Calculated properties

With r²SCAN, we obtain for a rhenium substitutional on niobium in monoclinic lithium niobate (space group #6) (1 in 6) (remark: doubtful: two programs disagree under PBEsol) a substitution energy of 5.29 eV.

Calculations on orthorhombic V₄Cr₃Ru (space group #47) with PBEsol+SOC yield a density of states within about 0.4 eV of the Fermi level of 0.685 states/eV per atom.

Calculations on Ni6AuZn5 (space group P2/m) with rMS-RPBEl yield a density of states within about 0.4 eV of the Fermi level of 0.458 states/eV per atom.

With r²SCAN, we obtain for a neutral missing gallium atom (8-fold site) in tetragonal InGa₂Sn (space group #129) (32-atom cell) (remark: doubtful) a density of states within about 0.4 eV of the Fermi level of 0.492 states/eV per atom.

With r²SCAN, we obtain for the (10-10) surface of LuCuIn (space group P-62m) (6.3 Å film) a calculated band gap of 0.00 eV.

Calculations on a nickel substitutional on cobalt (next to 11 Co and 1 Cr) in tetragonal CrCo₈ (space group #139) (1 in 24) with r²SCAN (remark: doubtful: the cells may be in different spin or electronic states, so their differences needn't come from the stated change) yield a density of states within about 0.4 eV of the Fermi level of 0.955 states/eV per atom, a spin polarisation near the Fermi level of -53.84 %, a net spin moment of the cell of 37.18 μB and a largest spin moment on one atom of 2.972 μB.

Calculations on a sheet of SnZnTe2 (space group P63mc) (1 layer) with r²SCAN (remark: doubtful: it includes the strain energy of another functional's geometry) yield an energy of formation of -0.28 eV/atom.

With HSE06+BSE, we obtain for a (001) slab of tetragonal Rb₂CdCl₂Br₂ (space group #139) (8.4 Å film) a binding energy of the lowest direct exciton of 1.543 eV and an energy of the lowest bright exciton of 2.952 eV.

With r²SCAN, we obtain for a neutral missing selenium atom (site 1 of 4) in trigonal TiMo₃S₄Se₄ (space group #156) (36-atom cell, from the pure elements) (remark: doubtful: it includes the strain energy of another functional's geometry) a defect formation energy of 2.87 eV.

Calculations on 1T-zirconium ditelluride with r²SCAN+rVV10 yield a lattice constant a of 3.984 Å and a lattice constant c of 6.743 Å. In experiments on it, a = 3.95, c = 6.63 Å (octahedral, metal-rich sample).

With HISS+SOC, we obtain for the (010) surface of wolframite-type GaTaO4 (space group P2/c) (11.2 Å film) an electron affinity of 3.70 eV.

Calculations on monoclinic Hf₅S₈Se₂ (space group #12) with PET-MAD-S 1.6+D3(BJ) (machine-learned potential) (remark: without LO-TO splitting) yield a top optical phonon of 326 cm-1.

Calculations on Ta4Co5 (space group I4/mmm) with SevenNet-0 (machine-learned potential) yield a shear modulus (Hill average) of 56.07 GPa, a Young's modulus (Hill average) of 155.8 GPa, an elastic constant C11 of 322.8 GPa, an elastic constant C12 of 175.5 GPa, an elastic constant C13 of 209.7 GPa and an elastic constant C33 of 271.1 GPa.

With GGA-PBEsol, we obtain for orthorhombic Sr₂ZnSb₂ (space group #72) (remark: doubtful: it relaxed to a cell whose proportions differ from the given one's by over 8%) a density of states within about 0.4 eV of the Fermi level of 0.110 states/eV per atom.

Calculations on tetragonal LaRhGa₄Ge₂ (space group #123) with r²SCAN yield an energy of formation of -0.55 eV/atom.

With optB88-vdW, we obtain for Pb substituting for Zn in chalcopyrite ZnSiP2 (space group I-42d) (1 in 8) (remark: doubtful) a calculated widest gap near the Fermi level of 0.246 eV. In experiments on undoped ZnSiP2 (I-42d), the band gap is 2.13 eV (77 K, pseudodirect or indirect, weak, E perpendicular to c, possibly defect-related, absorption).